First-principles data

When BaAg₆Bi₂ in P4/mmm is calculated with r2SCAN+rVV10, the bulk modulus is 59 GPa.
When Sc₃Zn₂ in P4/mmm is calculated with DFT (r2SCAN), the electronic density of states at the Fermi level N(EF) is 0.80 per eV per atom.
When Sr2MnMoO6 in P1 is calculated with r2SCAN+U, the energy above the convex hull is 11 meV per atom and the crystallographic density Dx is 5.56 g/cm3. In the lab, Sr2MnMoO6 ((NH4)3FeF6 type, Fm-3m) shows a density of 5.516 g/cm³ (X-ray density).
We ran DFT (r2SCAN) on Ba₂Au₄ZnIn₃ in P4̄m2 and found that its reflectance at a wavelength of 450 nm is 64 %, its reflectance at a wavelength of 550 nm is 64 %, its reflectance at a wavelength of 633 nm is 68 % and its reflectance at a wavelength of 650 nm is 68 %.
When Ba(AsF6)2 in P-1 is calculated with r2SCAN+rVV10, the shortest As–F bond length is 1.69 Å and the shortest Ba–F bond length is 2.78 Å.
When SrAuScTe₃ in P2₁/m is calculated with r2SCAN+rVV10, the energy separation between the two highest valence bands is 0.30 eV.
When AgTe₂ in Pnnm is calculated with r2SCAN+rVV10, the reflectance at a wavelength of 450 nm is 40 %, the reflectance at a wavelength of 550 nm is 37 %, the reflectance at a wavelength of 633 nm is 34 % and the reflectance at a wavelength of 650 nm is 34 %.
We ran r2SCAN+rVV10 on Ni₂CrSe₆ in C2/m and found that its elastic stiffness constant C44 is 20.8 GPa, its elastic stiffness constant C55 is 6.6 GPa, its elastic stiffness constant C66 is 1.0 GPa, its elastic stiffness constant C15 is 2.2 GPa, its elastic stiffness constant C25 is -8.2 GPa and its elastic stiffness constant C35 is -8.3 GPa.
We ran DFT (r2SCAN) on Li₄SnIrO₆ in C2 and found that its effective mass of electrons along the crystallographic b axis is 7.4 m0 and its me*[100] is 31 m0.
We ran r2SCAN+rVV10 on SnTe2 in P-3m1 (remark: metallic, and in good metals electrons carry most of the heat) and found that its bulk/shear modulus ratio is 2.26, its compressional wave velocity is 2.49 km/s, its transverse acoustic velocity is 1.31 km/s, its mean sound velocity vm is 1.47 km/s, its θD is 137 K and its minimum lattice thermal conductivity κ_min is 0.28 W/m-K.
When RbSeBr3 in P1 is calculated with r2SCAN+rVV10 shifted to the HSE06 gap, the long-wavelength limit of the optical refractive index n∞ is 2.28, the optical dielectric constant is 5.21, the real refractive index (589 nm) is 2.52, the Δn(λ → ∞) is 0.365, the optical anisotropy Δn (589 nm) is 0.516 and the threshold energy for direct absorption of 1 per micrometer is 2.87 eV.
We ran DFT (r2SCAN) on Zr₂NiIr₂CuAl₂ in P4̄m2 and found that its plasma energy ħω_p is 2.73 eV, its vF,rms is 3.66 ×10⁵ m/s, its ρ0λ product is 25.6 ×10⁻¹⁶ Ω m², its minimum plasma frequency is 2.52 eV, its maximum Drude plasma frequency is 2.82 eV and its ρ × λ (best axis) is 24.6 ×10⁻¹⁶ Ω m².
When CsMnCl₃ in R3̄m is calculated with hybrid DFT (HSE06), the maximum absolute local magnetic moment on Mn (atomic-sphere integration) is 4.48 Bohr magnetons.
We ran DFT (r2SCAN) on Y4RhIr3 in P4/mmm and found that its CIELAB lightness L* is 78, its a* (CIELAB colour) is 5, its colour coordinate b* is 26 and its C* is 27.
When BaNi₂In₂ in P4/nmm is calculated with DFT (r2SCAN), the number of electrons in occupied 5p states per Ba atom is 5.9, the band center ε_5p − EF of occupied Ba states is -13.34 eV, the number of electrons in occupied 3d states per Ni atom is 9.0, the band center ε_3d − EF of occupied Ni states is -1.34 eV, the number of electrons in occupied 5s states per In atom is 1.4 and the band center ε_5s − EF of occupied In states is -5.52 eV.
When Fe2Al in I4/mmm is calculated with DFT (r2SCAN), the bulk modulus is 149 GPa.
When Ba₂Mg₃In₂ in C2/m is calculated with DFT (r2SCAN), the shear modulus G is 16.3 GPa, the E is 40.9 GPa, the Poisson's ratio (μ) is 0.26, the crystallographic density Dx is 4.18 g/cm3, the K is 27.5 GPa and the elastic anisotropy (universal index) is 0.56.
We ran DFT (r2SCAN) on CrAlGe in Fdd2 and found that its V/N is 15 Å³ per atom.
When Ba₂CePtO₆ in Fm3̄m is calculated with hybrid DFT (HSE06), the calculated VBM–CBM gap is 3.2 eV.
We ran r2SCAN shifted to the HSE06 gap on ZnTcF₆ in R3̄ and found that its long-wavelength limit of the optical refractive index n∞ is 1.62, its optical dielectric constant is 2.61, its real refractive index (589 nm) is 1.63, its Δn(λ → ∞) is 0.011, its optical anisotropy Δn (589 nm) is 0.012 and its Abbe number is 48.
When YSbO3 in R3m is calculated with DFT (r2SCAN), the heat of formation is -2.6 eV/atom.
When La5RhIn2 in Pbam is calculated with DFT (r2SCAN), the heat of formation is -0.6 eV/atom.
We ran DFT (r2SCAN) on CaRhZn in Pnma and found that its Bader volume averaged over Ca sites is 13.6 Å3, its Bader volume averaged over Rh sites is 26.2 Å3 and its Bader volume averaged over Zn sites is 17.4 Å3.
We ran r2SCAN+U shifted to the HSE06 gap on VP₂O₇ in P2₁/c and found that its long-wavelength limit of the optical refractive index n∞ is 1.80, its optical dielectric constant is 3.25, its real refractive index (589 nm) is 1.86, its Δn(λ → ∞) is 0.202, its optical anisotropy Δn (589 nm) is 0.247 and its Abbe number is 17.